Calculated properties

At the MS1 level, Al₆PtBa [P4/mmm] shows a density of states within about 0.4 eV of the Fermi energy of 0.292 states/eV per atom.